Relaxed structures from a DFT study of vanadium (V, which isn't a vacancy) on Si's site next to interstitial C in SiC (P63mc)

They can include metastable forms and reference structures, such as a clean host or a free molecule. Learned potentials proposed many of the starting structures, and made any amorphous part.

A periodic cell (C201Si199V, charge +1, net moment 2 μB), relaxed in r2SCAN:
401
Lattice="15.3893 0 0 -7.6947 13.3275 0 0 0 20.1545" pbc="T T T"
Si 3.077 0 -0.001
Si 10.772 2.666 0.002
Si -6.156 10.663 -0.001
Si -3.079 10.663 -0.001
C -3.052 5.355 1.85
C 9.207 5.355 1.85
C 0.001 0 1.889
C 3.077 0.001 1.889
C 6.154 0 1.889
C -1.506 2.677 1.85
C 1.545 2.669 1.883
C 4.61 2.669 1.883
C 7.661 2.677 1.85
C 0.004 5.334 1.882
C 3.077 5.333 1.886
C 6.151 5.334 1.882
C -4.617 7.998 1.889
C -1.534 8.001 1.883
C 1.54 7.996 1.886
C 4.615 7.996 1.886
C 7.688 8.001 1.883
C -6.156 10.662 1.889
C -3.078 10.662 1.889
C -0.001 10.655 1.883
C 3.077 10.658 1.882
C 6.156 10.655 1.883
C 1.531 13.294 1.85
C 4.624 13.294 1.85
C 10.772 2.666 1.953
Si 9.127 1.716 2.445
Si 12.417 1.716 2.445
Si 10.772 4.566 2.445
Si 0.019 1.777 2.516
Si 3.077 1.778 2.517
Si 6.135 1.778 2.516
Si -1.531 4.448 2.504
Si 1.542 4.444 2.516
Si 4.613 4.444 2.516
Si 7.686 4.448 2.504
Si -3.068 7.125 2.516
Si 0.002 7.111 2.516
Si 3.077 7.108 2.517
Si 6.152 7.111 2.516
Si 9.223 7.125 2.516
Si -4.617 9.777 2.52
Si -1.539 9.774 2.517
Si 1.538 9.77 2.516
Si 4.617 9.77 2.516
Si 7.694 9.774 2.517
Si -6.154 12.438 2.52
Si -3.081 12.438 2.52
Si -0.01 12.422 2.516
Si 3.077 12.43 2.504
Si 6.165 12.422 2.516
V 10.772 2.666 4.201
C 9.063 1.679 4.306
C 12.481 1.679 4.306
C 10.772 4.639 4.306
C 0.024 1.781 4.415
C 3.077 1.777 4.413
C 6.131 1.781 4.415
C -1.541 4.442 4.405
C 1.54 4.444 4.413
C 4.614 4.444 4.413
C 7.696 4.442 4.405
C -3.063 7.128 4.415
C 0.002 7.109 4.413
C 3.077 7.108 4.414
C 6.153 7.109 4.413
C 9.218 7.128 4.415
C -4.617 9.775 4.416
C -1.54 9.774 4.413
C 1.539 9.772 4.413
C 4.616 9.772 4.413
C 7.695 9.774 4.413
C -6.155 12.439 4.416
C -3.08 12.439 4.416
C -0.01 12.417 4.415
C 3.077 12.441 4.405
C 6.165 12.417 4.415
Si 0.002 -0.001 5.037
Si 3.077 0 5.038
Si 6.152 -0.001 5.037
Si -1.515 2.666 5.032
Si 1.55 2.668 5.038
Si 4.605 2.668 5.038
Si 7.669 2.666 5.032
Si 0.003 5.334 5.034
Si 3.077 5.334 5.037
Si 6.151 5.334 5.034
Si -3.066 5.353 5.032
Si 9.22 5.353 5.032
Si -4.617 8 5.037
Si -1.532 8.005 5.038
Si 1.541 7.996 5.037
Si 4.614 7.996 5.037
Si 7.686 8.005 5.038
Si -6.156 10.662 5.038
Si -3.078 10.662 5.038
Si -0.004 10.652 5.038
Si 3.077 10.658 5.034
Si 6.159 10.652 5.038
Si 1.526 13.306 5.032
Si 4.629 13.306 5.032
C 10.772 2.666 5.947
C 3.077 0 6.928
C 6.158 0.002 6.929
C 9.236 0.008 6.932
C 12.308 0.008 6.932
C 15.386 0.002 6.929
C 1.54 2.666 6.928
C 4.614 2.666 6.928
C 7.702 2.665 6.932
C 13.842 2.665 6.932
C -0.002 5.331 6.927
C 3.077 5.331 6.927
C 6.157 5.331 6.927
C 9.238 5.325 6.932
C 12.306 5.325 6.932
C -1.538 7.999 6.928
C 1.538 7.997 6.927
C 4.616 7.997 6.927
C 7.693 7.999 6.928
C 10.772 7.994 6.929
C -6.156 10.662 6.928
C -3.078 10.662 6.928
C -0.002 10.661 6.928
C 3.077 10.664 6.927
C 6.156 10.661 6.928
C 10.772 2.666 7.269
Si 1.539 0.888 7.56
Si 4.615 0.888 7.56
Si 7.691 0.887 7.571
Si 13.853 0.887 7.571
Si 0.009 3.555 7.561
Si 3.077 3.556 7.562
Si 6.145 3.555 7.561
Si -1.534 6.228 7.561
Si 1.54 6.221 7.559
Si 4.615 6.221 7.559
Si 7.689 6.228 7.561
Si 10.772 6.223 7.571
Si -3.079 8.887 7.56
Si 0.001 8.885 7.562
Si 3.077 8.884 7.559
Si 6.154 8.885 7.562
Si 9.233 8.887 7.56
Si 1.534 11.542 7.561
Si 4.621 11.542 7.561
Si -4.617 11.551 7.559
Si -1.541 11.55 7.56
Si 7.695 11.55 7.56
Si 10.772 0.794 7.652
Si 9.151 3.602 7.652
Si 12.393 3.602 7.652
C 1.538 0.889 9.455
C 4.616 0.889 9.455
C 7.696 0.89 9.466
C 10.772 0.866 9.515
C 13.848 0.89 9.466
C 0.001 3.553 9.457
C 3.077 3.555 9.456
C 6.153 3.553 9.457
C 9.213 3.566 9.515
C 12.331 3.566 9.515
C -1.539 6.222 9.457
C 1.538 6.22 9.453
C 4.616 6.22 9.453
C 7.694 6.222 9.457
C 10.772 6.218 9.466
C -3.079 8.886 9.455
C 0 8.885 9.456
C 3.077 8.886 9.453
C 6.155 8.885 9.456
C 9.233 8.886 9.455
C 1.537 11.55 9.457
C 4.618 11.55 9.457
C -4.617 11.551 9.454
C -1.54 11.551 9.455
C 7.694 11.551 9.455
Si 3.077 -0.001 10.079
Si -1.523 2.662 10.107
Si 1.542 2.664 10.081
Si 4.613 2.664 10.081
Si 7.678 2.662 10.107
Si 10.772 2.666 10.111
Si -3.074 5.348 10.107
Si 0.001 5.333 10.081
Si 3.077 5.332 10.078
Si 6.153 5.333 10.081
Si 9.228 5.348 10.107
Si -4.617 8.001 10.083
Si -1.539 8 10.081
Si 1.539 7.997 10.078
Si 4.616 7.997 10.078
Si 7.694 8 10.081
Si -6.155 10.663 10.079
Si -3.079 10.663 10.079
Si -0.003 10.66 10.081
Si 3.077 10.66 10.081
Si 6.158 10.66 10.081
Si -7.692 13.326 10.083
Si -1.543 13.326 10.083
Si 1.527 13.316 10.107
Si 4.628 13.316 10.107
C 0.001 -0.001 11.971
C 3.077 0 11.967
C 6.154 -0.001 11.971
C -1.534 2.663 11.985
C 1.539 2.665 11.968
C 4.616 2.665 11.968
C 7.689 2.663 11.985
C 10.772 2.666 11.987
C -3.078 5.337 11.985
C -0.001 5.331 11.968
C 3.077 5.332 11.966
C 6.155 5.331 11.968
C 9.233 5.337 11.985
C -4.617 7.999 11.971
C -1.54 7.998 11.968
C 1.539 7.997 11.966
C 4.616 7.997 11.966
C 7.695 7.998 11.968
C -6.156 10.663 11.967
C -3.079 10.663 11.967
C -0.001 10.662 11.968
C 3.077 10.663 11.968
C 6.156 10.662 11.968
C 1.534 13.325 11.985
C 4.621 13.325 11.985
Si 0.005 1.774 12.607
Si 3.077 1.776 12.598
Si 6.15 1.774 12.607
Si 9.229 1.775 12.612
Si 12.315 1.775 12.612
Si -1.536 4.445 12.607
Si 1.54 4.443 12.597
Si 4.615 4.443 12.597
Si 7.691 4.445 12.607
Si 10.772 4.447 12.612
Si -3.078 7.115 12.607
Si 0 7.11 12.597
Si 3.077 7.108 12.597
Si 6.155 7.11 12.597
Si 9.233 7.115 12.607
Si -4.617 9.776 12.599
Si -1.54 9.775 12.598
Si 1.538 9.773 12.597
Si 4.617 9.773 12.597
Si 7.695 9.775 12.598
Si -6.154 12.438 12.599
Si -3.08 12.438 12.599
Si -0.006 12.436 12.607
Si 3.077 12.436 12.607
Si 6.16 12.436 12.607
C 0.001 1.776 14.498
C 3.077 1.776 14.492
C 6.153 1.776 14.498
C 9.232 1.777 14.501
C 12.312 1.777 14.501
C -1.538 4.443 14.498
C 1.539 4.442 14.491
C 4.616 4.442 14.491
C 7.693 4.443 14.498
C 10.772 4.444 14.501
C -3.079 7.111 14.498
C -0.001 7.109 14.491
C 3.077 7.108 14.491
C 6.155 7.109 14.491
C 9.233 7.111 14.498
C -4.617 9.775 14.493
C -1.541 9.775 14.492
C 1.538 9.774 14.491
C 4.617 9.774 14.491
C 7.695 9.775 14.492
C -6.155 12.439 14.493
C -3.079 12.439 14.493
C -0.003 12.438 14.498
C 3.077 12.438 14.498
C 6.157 12.438 14.498
Si 0.002 -0.001 15.118
Si 3.077 0 15.116
Si 6.152 -0.001 15.118
Si -1.537 2.666 15.119
Si 1.541 2.666 15.115
Si 4.614 2.666 15.115
Si 7.692 2.666 15.119
Si 10.772 2.666 15.119
Si -3.077 5.333 15.119
Si 0.002 5.333 15.113
Si 3.077 5.332 15.113
Si 6.153 5.333 15.113
Si 9.232 5.333 15.119
Si -4.617 8 15.118
Si -1.539 7.999 15.115
Si 1.539 7.997 15.113
Si 4.616 7.997 15.113
Si 7.693 7.999 15.115
Si -6.156 10.663 15.116
Si -3.079 10.663 15.116
Si -0.002 10.661 15.115
Si 3.077 10.659 15.113
Si 6.157 10.661 15.115
Si 1.538 13.326 15.119
Si 4.617 13.326 15.119
C 0.002 -0.001 17.005
C 3.077 0 17.005
C 6.153 -0.001 17.005
C 9.233 -0.001 17.007
C 12.311 -0.001 17.007
C -1.539 2.667 17.007
C 1.54 2.665 17.002
C 4.614 2.665 17.002
C 7.693 2.667 17.007
C 10.772 2.666 17.007
C -3.077 5.332 17.007
C 0.002 5.333 16.999
C 3.077 5.332 17.002
C 6.152 5.333 16.999
C 9.232 5.332 17.007
C -4.617 7.999 17.005
C -1.539 7.999 17.002
C 1.539 7.997 17.002
C 4.616 7.997 17.002
C 7.694 7.999 17.002
C -6.156 10.663 17.005
C -3.079 10.663 17.005
C -0.002 10.661 17.002
C 3.077 10.659 16.999
C 6.157 10.661 17.002
Si 1.54 0.889 17.634
Si 4.615 0.889 17.634
Si 7.691 0.887 17.629
Si 10.772 0.89 17.632
Si 13.853 0.887 17.629
Si 0.005 3.557 17.626
Si 3.077 3.556 17.631
Si 6.15 3.557 17.626
Si 9.234 3.554 17.632
Si 12.31 3.554 17.632
Si -1.534 6.223 17.626
Si 1.54 6.221 17.631
Si 4.615 6.221 17.631
Si 7.689 6.223 17.626
Si 10.772 6.224 17.629
Si -3.078 8.886 17.634
Si 0 8.885 17.631
Si 3.077 8.883 17.631
Si 6.154 8.885 17.631
Si 9.232 8.886 17.634
Si -1.54 11.55 17.634
Si 1.538 11.545 17.626
Si 4.616 11.545 17.626
Si 7.695 11.55 17.634
Si -4.617 11.551 17.635
C 1.539 0.889 19.53
C 4.616 0.889 19.53
C 7.691 0.887 19.523
C 10.772 0.89 19.536
C 13.853 0.887 19.523
C 0.008 3.56 19.517
C 3.077 3.556 19.526
C 6.147 3.56 19.517
C 9.234 3.554 19.536
C 12.31 3.554 19.536
C -1.531 6.225 19.517
C 1.541 6.221 19.526
C 4.614 6.221 19.526
C 7.685 6.225 19.517
C 10.772 6.223 19.523
C -3.078 8.886 19.53
C 0.001 8.885 19.526
C 3.077 8.883 19.526
C 6.154 8.885 19.526
C 9.232 8.886 19.53
C 1.539 11.541 19.517
C 4.616 11.541 19.517
C -4.617 11.551 19.531
C -1.539 11.55 19.53
C 7.694 11.55 19.53
Si -1.523 2.67 20.125
Si 1.542 2.667 20.148
Si 4.613 2.667 20.148
Si 7.678 2.67 20.125
Si -3.067 5.343 20.125
Si 0.005 5.334 20.145
Si 3.077 5.332 20.15
Si 6.15 5.334 20.145
Si 9.222 5.343 20.125
Si -1.537 7.999 20.148
Si 1.539 7.996 20.15
Si 4.615 7.996 20.15
Si 7.691 7.999 20.148
Si -0.001 10.659 20.148
Si 3.077 10.656 20.145
Si 6.156 10.659 20.148
Si 1.534 13.312 20.125
Si 4.621 13.312 20.125
Si 0.002 -0.001 20.151
Si 6.153 -0.001 20.151
Si -4.617 8 20.151

A periodic cell (C201Si199V, net moment 1 μB), relaxed in r2SCAN:
401
Lattice="15.3893 0 0 -7.6947 13.3275 0 0 0 20.1545" pbc="T T T"
Si 3.074 -0.001 -0.002
Si 15.386 0 -0.001
Si 10.768 2.664 0.014
Si -0.001 5.331 -0.001
Si 3.076 5.331 -0.001
Si 1.537 7.996 -0.001
Si 4.615 7.996 -0.001
Si 10.77 7.995 -0.001
Si -3.081 10.661 -0.002
Si 9.231 10.661 -0.001
C 15.385 -0.001 1.889
C -1.53 2.669 1.877
C 1.539 2.667 1.885
C 4.609 2.666 1.882
C 7.677 2.667 1.872
C 10.767 2.663 1.93
C -3.071 5.338 1.877
C -0.001 5.331 1.889
C 3.076 5.331 1.888
C 6.151 5.33 1.886
C 9.219 5.336 1.873
C -1.538 7.997 1.885
C 1.538 7.996 1.888
C 4.614 7.996 1.888
C 7.69 7.996 1.886
C 10.769 7.994 1.889
C -3.083 10.659 1.886
C -0.004 10.656 1.882
C 3.074 10.66 1.886
C 6.152 10.659 1.886
C 9.229 10.66 1.888
C -4.622 13.326 1.886
C -1.546 13.324 1.884
C 1.53 13.313 1.872
C 4.614 13.314 1.873
Si 0.005 1.777 2.519
Si 3.074 1.776 2.515
Si 6.142 1.774 2.515
Si 9.191 1.753 2.513
Si 12.339 1.756 2.499
Si -1.54 4.443 2.52
Si 1.539 4.443 2.519
Si 4.613 4.441 2.517
Si 7.689 4.438 2.515
Si 10.767 4.479 2.499
Si -3.076 7.113 2.519
Si -0.001 7.109 2.519
Si 3.076 7.108 2.519
Si 6.152 7.106 2.518
Si 9.227 7.109 2.519
Si -4.621 9.771 2.519
Si -1.542 9.772 2.515
Si 1.535 9.772 2.517
Si 4.613 9.772 2.518
Si 7.69 9.772 2.518
Si -6.161 12.437 2.519
Si -3.085 12.436 2.516
Si -0.01 12.43 2.515
Si 3.07 12.438 2.515
Si 6.152 12.434 2.519
C 9.099 1.7 4.364
C 12.435 1.708 4.36
C 0.026 1.779 4.413
C 3.074 1.772 4.409
C 6.116 1.769 4.406
C -1.534 4.446 4.422
C 1.543 4.444 4.416
C 4.613 4.441 4.414
C 7.689 4.434 4.414
C 10.774 4.585 4.36
C -3.064 7.131 4.413
C 0.003 7.112 4.416
C 3.078 7.109 4.415
C 6.152 7.106 4.415
C 9.22 7.12 4.416
C -4.624 9.771 4.414
C -1.546 9.773 4.409
C 1.535 9.772 4.414
C 4.613 9.772 4.415
C 7.69 9.772 4.414
C -6.162 12.435 4.414
C -3.092 12.431 4.41
C -0.027 12.409 4.406
C 3.067 12.439 4.414
C 6.158 12.422 4.416
V 10.798 2.681 4.86
Si 15.387 0 5.036
Si 7.657 2.642 5.032
Si -1.505 2.667 5.047
Si 1.553 2.666 5.037
Si 4.6 2.662 5.035
Si 0.009 5.337 5.042
Si 3.081 5.333 5.039
Si 6.152 5.327 5.036
Si 9.22 5.342 5.036
Si -3.061 5.361 5.047
Si -1.532 8.009 5.037
Si 1.542 7.999 5.039
Si 4.615 7.997 5.037
Si 7.687 8 5.038
Si 10.771 7.995 5.036
Si -3.086 10.658 5.034
Si -0.012 10.651 5.035
Si 3.072 10.662 5.036
Si 6.154 10.655 5.038
Si 9.228 10.66 5.037
Si -4.625 13.324 5.034
Si -1.556 13.319 5.029
Si 1.499 13.308 5.032
Si 4.619 13.312 5.037
C 11.453 3.06 6.559
C 10.305 2.396 6.826
C 12.293 0.02 6.932
C 15.383 0.001 6.929
C 7.586 2.645 6.925
C -1.391 2.672 6.942
C 1.583 2.666 6.927
C 4.594 2.661 6.926
C 0.029 5.348 6.936
C 3.089 5.336 6.93
C 6.154 5.33 6.929
C 9.242 5.306 6.932
C -2.999 5.457 6.942
C -1.517 8.036 6.927
C 1.548 8.005 6.93
C 4.621 7.999 6.928
C 7.694 7.994 6.929
C 10.77 7.991 6.929
C -0.016 10.645 6.926
C -3.089 10.657 6.925
C 3.075 10.662 6.929
C 6.153 10.664 6.929
C 9.228 10.659 6.927
C 1.466 13.245 6.925
C -4.628 13.322 6.925
C -1.568 13.312 6.922
Si 10.677 0.759 7.576
Si 1.539 0.89 7.558
Si 4.601 0.884 7.556
Si 7.654 0.866 7.556
Si 13.856 0.903 7.57
Si 9.073 3.537 7.575
Si 0.093 3.567 7.57
Si 3.091 3.558 7.562
Si 6.104 3.551 7.559
Si 12.641 3.745 7.629
Si 1.561 6.233 7.561
Si 4.623 6.226 7.559
Si 7.696 6.217 7.558
Si 10.787 6.218 7.57
Si -1.482 6.295 7.57
Si -3.077 8.886 7.558
Si 0.009 8.896 7.562
Si 3.086 8.889 7.559
Si 6.157 8.886 7.56
Si 9.233 8.883 7.557
Si -4.624 11.547 7.556
Si -1.551 11.54 7.556
Si 1.51 11.509 7.559
Si 4.615 11.554 7.559
Si 7.692 11.552 7.557
C 1.539 0.892 9.456
C 4.612 0.888 9.454
C 7.686 0.884 9.455
C 10.765 0.876 9.453
C 13.85 0.895 9.463
C 0.023 3.564 9.465
C 3.084 3.558 9.459
C 6.148 3.555 9.457
C 9.219 3.555 9.453
C 12.35 3.577 9.464
C -1.519 6.236 9.465
C 1.551 6.227 9.458
C 4.622 6.224 9.455
C 7.696 6.22 9.454
C 10.778 6.217 9.463
C -3.076 8.884 9.456
C 0.006 8.889 9.459
C 3.083 8.888 9.456
C 6.158 8.887 9.455
C 9.235 8.885 9.454
C -1.542 11.548 9.454
C 1.535 11.544 9.457
C -4.619 11.55 9.453
C 4.617 11.552 9.454
C 7.694 11.553 9.454
Si 10.778 2.669 10.037
Si 0.002 0.001 10.079
Si 3.076 -0.001 10.078
Si 12.312 -0.001 10.08
Si -1.513 2.668 10.095
Si 1.552 2.667 10.087
Si 4.615 2.665 10.083
Si 7.683 2.66 10.082
Si 0.016 5.341 10.087
Si 3.085 5.335 10.081
Si 6.156 5.332 10.079
Si 9.233 5.333 10.08
Si -3.063 5.353 10.095
Si -4.615 7.999 10.079
Si -1.532 8.008 10.087
Si 1.545 8.002 10.081
Si 4.62 7.999 10.079
Si 7.696 7.998 10.077
Si -6.156 10.662 10.077
Si -3.08 10.662 10.078
Si -0.002 10.662 10.083
Si 3.078 10.663 10.079
Si 6.157 10.664 10.077
Si -1.546 13.324 10.078
Si 1.528 13.321 10.083
C 10.78 2.67 11.941
C 0.001 0.002 11.968
C 3.077 0 11.967
C 6.154 -0.001 11.968
C 9.232 0 11.968
C 12.312 0.002 11.967
C -1.529 2.669 11.976
C 1.544 2.666 11.973
C 4.618 2.665 11.971
C 7.693 2.665 11.968
C -3.071 5.339 11.976
C 0.007 5.336 11.973
C 3.082 5.333 11.969
C 6.157 5.332 11.967
C 9.235 5.331 11.967
C -4.616 7.998 11.968
C -1.536 8.002 11.973
C 1.542 8 11.969
C 4.619 7.998 11.968
C 7.696 7.997 11.966
C -6.156 10.663 11.966
C -3.079 10.663 11.967
C -0.001 10.664 11.971
C 3.079 10.664 11.968
C 6.156 10.664 11.966
Si 0.006 1.777 12.604
Si 3.08 1.776 12.602
Si 6.155 1.776 12.6
Si 9.238 1.78 12.588
Si 12.313 1.78 12.592
Si -1.532 4.447 12.603
Si 1.544 4.444 12.602
Si 4.619 4.443 12.599
Si 7.695 4.443 12.597
Si 10.776 4.444 12.592
Si -3.076 7.115 12.604
Si 0.003 7.113 12.602
Si 3.08 7.11 12.599
Si 6.157 7.109 12.597
Si 9.235 7.109 12.598
Si -4.618 9.775 12.598
Si -1.539 9.778 12.602
Si 1.54 9.776 12.599
Si 4.618 9.775 12.598
Si 7.695 9.774 12.597
Si -6.156 12.439 12.598
Si -3.079 12.439 12.598
Si -0.002 12.44 12.6
Si 3.078 12.441 12.597
Si 6.157 12.44 12.598
C 0.001 1.777 14.496
C 3.079 1.776 14.495
C 6.156 1.777 14.494
C 9.237 1.78 14.486
C 12.311 1.779 14.488
C -1.537 4.444 14.496
C 1.541 4.443 14.495
C 4.617 4.443 14.493
C 7.695 4.443 14.491
C 10.774 4.442 14.488
C -3.078 7.11 14.496
C 0.001 7.11 14.495
C 3.079 7.109 14.493
C 6.156 7.109 14.492
C 9.234 7.108 14.493
C -4.618 9.774 14.493
C -1.54 9.776 14.495
C 1.539 9.775 14.493
C 4.617 9.774 14.492
C 7.694 9.774 14.492
C -6.156 12.439 14.493
C -3.079 12.439 14.493
C 0 12.441 14.494
C 3.078 12.44 14.491
C 6.155 12.44 14.493
Si 0 0 15.117
Si 3.077 0 15.117
Si 6.155 0 15.116
Si 9.234 0.002 15.113
Si 12.311 0.002 15.114
Si -1.539 2.667 15.116
Si 1.54 2.666 15.118
Si 4.617 2.665 15.116
Si 7.696 2.666 15.113
Si 10.773 2.667 15.114
Si -3.077 5.332 15.116
Si 0.002 5.333 15.117
Si 3.079 5.332 15.117
Si 6.156 5.332 15.114
Si 9.234 5.331 15.114
Si -4.618 7.998 15.117
Si -1.539 7.999 15.118
Si 1.54 7.998 15.117
Si 4.617 7.998 15.116
Si 7.695 7.997 15.115
Si -6.157 10.662 15.116
Si -3.079 10.663 15.117
Si -0.001 10.663 15.116
Si 3.078 10.663 15.114
Si 6.156 10.663 15.115
C -0.001 0 17.005
C 3.076 -0.001 17.005
C 6.154 -0.001 17.004
C 9.233 0.001 17.003
C 12.31 0.001 17.004
C -1.541 2.666 17.005
C 1.538 2.665 17.005
C 4.615 2.665 17.003
C 7.695 2.666 17.003
C 10.772 2.666 17.003
C -3.079 5.33 17.005
C 0 5.332 17.004
C 3.077 5.332 17.004
C 6.154 5.332 17.002
C 9.233 5.33 17.004
C -4.618 7.997 17.005
C -1.54 7.997 17.005
C 1.539 7.997 17.004
C 4.616 7.997 17.004
C 7.694 7.997 17.003
C -3.08 10.662 17.005
C -0.002 10.662 17.003
C 3.077 10.662 17.002
C 6.155 10.662 17.003
C 9.232 10.662 17.005
Si 1.537 0.888 17.636
Si 4.615 0.888 17.634
Si 7.692 0.888 17.633
Si 10.771 0.89 17.636
Si 13.849 0.888 17.634
Si 0 3.555 17.633
Si 3.077 3.555 17.634
Si 6.154 3.555 17.631
Si 9.234 3.553 17.636
Si 12.309 3.553 17.637
Si -1.539 6.22 17.633
Si 1.539 6.22 17.635
Si 4.616 6.22 17.634
Si 7.692 6.22 17.632
Si 10.771 6.22 17.634
Si -3.079 8.885 17.636
Si 0 8.885 17.634
Si 3.077 8.885 17.634
Si 6.155 8.885 17.634
Si 9.232 8.885 17.635
Si -1.541 11.55 17.634
Si 1.538 11.549 17.631
Si 4.615 11.549 17.632
Si -4.619 11.55 17.636
Si 7.693 11.55 17.635
C 1.536 0.888 19.53
C 4.613 0.888 19.529
C 7.69 0.887 19.526
C 10.769 0.889 19.533
C 13.848 0.888 19.528
C 0 3.556 19.526
C 3.075 3.555 19.528
C 6.15 3.555 19.523
C 9.232 3.552 19.533
C 12.307 3.552 19.536
C -1.538 6.22 19.526
C 1.538 6.22 19.53
C 4.614 6.22 19.529
C 7.689 6.22 19.524
C 10.77 6.219 19.528
C -3.08 8.883 19.53
C -0.001 8.883 19.528
C 3.076 8.884 19.529
C 6.153 8.884 19.529
C 9.231 8.884 19.53
C -4.62 11.549 19.53
C -1.542 11.549 19.529
C 1.537 11.546 19.523
C 4.614 11.547 19.524
C 7.692 11.55 19.53
Si -1.536 2.667 20.148
Si 4.613 2.666 20.15
Si 7.686 2.665 20.147
Si -3.076 5.334 20.148
Si 9.226 5.333 20.146
Si -0.002 10.66 20.15
Si 1.534 13.321 20.147
Si 4.614 13.321 20.146
Si 1.538 2.666 20.152
Si 6.152 5.331 20.151
Si -1.539 7.996 20.152
Si 7.691 7.996 20.152
Si 3.075 10.66 20.151
Si 6.153 10.661 20.152
Si -1.543 13.326 20.151
